Simulation summary

monoclinic hafnium oxide, complex formed by a H interstitial defect and interstitial O by DFT-r2SCAN → association energy for H_i⁺ + O_i²⁺ ⇌ (H_i–O_i)³⁺ (positive means attraction) -0.25 eV
rhombohedral perovskite lanthanum aluminate, complex formed by substitutional Mg on the Al site and substitutional Mg on the Al site by DFT-HSE06 (remark: the host may rearrange around Mg_Al–Mg_Al(+1); a level of Mg_Al–Mg_Al may be missing) → association energy for Mg_Al⁰ + Mg_Al⁺ ⇌ (Mg_Al–Mg_Al)⁺ (positive means attraction) 0.52 eV
hafnon (hafnium silicate), complex formed by substitutional Al on the Si site and substitutional La on the Hf site by DFT-r2SCAN (remark: Al_Si–La_Hf can rearrange into a lower defect) → association energy for Al_Si⁰ + La_Hf⁰ ⇌ (Al_Si–La_Hf)⁰ (positive means attraction) -0.02 eV
quartz (silica) (P3221), complex formed by substitutional F on the O site and substitutional N on the O site by DFT-HSE06 (remark: F_O–N_O(+1) is lower with its parts further apart) → association energy for F_O⁺ + N_O⁰ ⇌ (F_O–N_O)⁺ (positive means attraction) 0.08 eV
β-gallium oxide, complex formed by substitutional Ge on the Ga site and an O vacancy defect by DFT-HSE06 → association energy for Ge_Ga⁺ + Vac_O⁰ ⇌ (Ge_Ga–Vac_O)⁺ (positive means attraction) 0.42 eV
theta-alumina, oxygen divacancy by PBE0 → association energy for Vac_O⁰ + Vac_O²⁺ ⇌ (Vac_O–Vac_O)²⁺ (positive means attraction) 0.32 eV, association energy for Vac_O⁰ + Vac_O⁰ ⇌ (Vac_O–Vac_O)⁰ (positive means attraction) 0.09 eV, association energy for Vac_O⁻ + Vac_O⁰ ⇌ (Vac_O–Vac_O)⁻ (positive means attraction) 0.23 eV
alpha-quartz germanium dioxide (P3121), complex formed by substitutional Y on the Ge site and substitutional Y on the Ge site by DFT-HSE06 (remark: Y_Ge–Y_Ge(-2) is lower with its parts further apart; Y_Ge–Y_Ge(-2) may not be converged; Y_Ge can rearrange into a lower defect) → association energy for n-type limit, EF = Ec (positive means attraction) -0.30 eV
baddeleyite (zirconia), complex formed by substitutional Cl on the O site and substitutional Sr on the Zr site by PBE0 → association energy for Cl_O⁺ + Sr_Zr²⁻ ⇌ (Cl_O–Sr_Zr)⁻ (positive means attraction) 1.04 eV, association energy for Cl_O⁰ + Sr_Zr²⁻ ⇌ (Cl_O–Sr_Zr)²⁻ (positive means attraction) 0.87 eV